Simulation summary

Task: estimate the rev-vdW-DF2 result for the reaction Ir(CH2CHCH2)(CH2CHCH)* → Ir(CH2CHCH2)* + CH2CHCH* on Si-terminated IrSi(011) (axes b < a < c) (remark: this method puts whole depositions too far uphill).
Answer: reaction energy for separately adsorbed reactants and products -0.38 eV

Q: What does transition-state theory on HSE06-D3(BJ)//r2SCAN+rVV10 give for the reaction O-H* + HfCpCl3 → O-Hf(C5H5)Cl2* + HCl (HfCpCl3 = trichloro(cyclopentadienyl)hafnium) on β-Si3N4(0001) with 6.0 OH/nm² and 6.0 NH/nm² (1.50 nm² periodic slab, gas held at 10 Pa) (remark: r2SCAN+rVV10 missed its lab check on sticking probabilities; includes a surface proton's move; the slab has a lower form)?
A: The Arrhenius activation energy of the reaction from the adsorbed state at 250 °C is 1.03 eV and the log10 of the rate constant from the adsorbed state in s⁻¹ at 250 °C is 3.2.

Task: estimate the transition-state theory on rev-vdW-DF2//r2SCAN+rVV10 result for the reaction [C6H5N]H* + Hf(NMe2)4 → [C6H5N]Hf(NMe2)3* + HNMe2 (Hf(NMe2)4 = tetrakis(dimethylamido)hafnium) at a full inhibitor layer of aniline (bound by aniline + OH* → C6H6N* + H2O; 3.9 per nm²) on OH-terminated amorphous Ta2O5 (4.7 OH nm⁻²) (1.27 nm² periodic slab, gas held at 10 Pa) (remark: not checked against measurements; from a constrained structure, not a true saddle; one patch of a glass that a learned potential made; the slab has a lower form; with estimated vibrations).
Answer: log10 of the net rate per site in s⁻¹ at 150 °C, ignoring competing reactions -21.4, log10 of the net rate per site in s⁻¹ at 250 °C, ignoring competing reactions -18.6 and log10 of the net rate per site in s⁻¹ at 350 °C, ignoring competing reactions -16.7

Q: What does RPBE//rev-vdW-DF2 give for the elementary step Co(PF3)* → Co* + PF3* on the Si-terminated CoSi2(111) slab (remark: this method puts whole depositions too far uphill)?
A: The reaction energy for separately adsorbed reactants and products is 0.66 eV.

Q: What does optB86b-vdW on r2SCAN geometries give for migration of the Hf vacancy in HfB2 (space group P6/mmm) (self-diffusion, chemical potentials bounded by the elemental phases or spontaneous vacancy formation, competing compounds not considered) (remark: the same calculation in r2SCAN missed its lab check; may not be converged with the cell's size; diffusion in real samples may be far faster)?
A: The activation energy of diffusion with equilibrium vacancies, Hf-rich is 11.29 eV and the activation energy of diffusion with equilibrium vacancies, B-rich is 8.17 eV.

Q: What does r2SCAN with HSE06 band edges give for Mo on Al's site in wurtzite AlN (space group P63mc) (in the growth that favours it most, with chemical potentials relative to the elements of 0 eV for Mo and -2.17 eV for Al) (remark: an unsure finite-size correction; not checked against measurements)?
A: The formation energy at the VBM for charge state +3 is -3.38 eV and the formation energy at the VBM for charge state -3 is 19.67 eV.

Task: estimate the DD-PBE0 on HSE06 geometries result for the vacancy–vacancy complex (V_Ge–V_Ge) in Ge (at the measured lattice, charge -2, spin 1, about C2h symmetry, nucleus: Ge with 4 Ge at 2.45 to 2.46 Å, 6.71 Å from the atom with the most spin, mean of 2 alike) (remark: the ground state is unsure; probably depends on the cell's size).
Answer: net spin within the atom's Voronoi cell 0.012 electrons

Q: What does rev-vdW-DF2 give for the reaction Ir(acac)* → Ir(CH3C(O)CHC(CH2)O)* + H* on Al/Ir-terminated IrAl(110) (acac: acetylacetonate) (remark: this method puts whole depositions too far uphill)?
A: The reaction energy for separately adsorbed reactants and products is -0.42 eV.

Task: estimate the r2SCAN + Boltzmann transport result for fcc iridium (111) surface beneath a thin melt-quenched layer of SiOCH (overlayer of 55 atoms/nm², configurational average (n = 2), 102 Å² surface supercell) (remark: this method missed its lab check; a learned potential made the layer).
Answer: degree of diffuse electron scattering, 1 - p (0 when purely specular) 0.800 and thickness-normalised excess resistivity Δρ·d for one surface of a thick film 4.69 μΩ cm nm

Q: What does r²SCAN give for 1/6[11-2](111) slip in CdS (space group F-43m) (glide set)?
A: The Burgers vector magnitude of the slip is 2.400 Å.

Q: What does r²SCAN give for the Zr vacancy on the Si/Zr-terminated (001) surface of CrB-type ZrSi (ideal bulk-truncated surface) (remark: this method missed its lab check on pure metals' adatoms; a lower path may exist; uses lower magnetic states in which it wasn't relaxed; this ideal face wouldn't be stable in equilibrium)?
A: The migration barrier perpendicular to [100] is 3.88 eV and the activation energy for diffusion perpendicular to [100] (formation + migration), stoichiometric crystal at 300 °C is 4.51 eV.

Q: What does r2SCAN+rVV10 on rescaled r2SCAN geometries give for the bound P–vacancy pair, with the vacancy on the Ru site, in RuAl (space group Pm-3m) (remark: not checked against measurements)?
A: The common logarithm of the vacancy content per matrix atom that puts half of the P in P–vacancy complexes at 100 °C is -69.2, the common logarithm of the vacancy content per matrix atom that puts half of the P in P–vacancy complexes at 400 °C is -39.0 and the common logarithm of the vacancy content per matrix atom that puts half of the P in P–vacancy complexes at 800 °C is -25.0.